Simulation summary

| formula | space group | theory | result |
|---|---|---|---|
| La₂NiRhSi₄ | Amm2, orthorhombic | r²SCAN | mean Bader basin volume (La) 20.9 Å³; mean Bader basin volume (Ni) 14.2 Å³; mean Bader basin volume (Rh) 19.7 Å³; mean Bader basin volume (Si) 18.3 Å³ |
| Ni₃AuBi₈ | R-3, rhombohedral | r²SCAN | mean Bader basin volume (Ni) 15.3 Å³; mean Bader basin volume (Au) 25.2 Å³; mean Bader basin volume (Bi) 27.8 Å³ |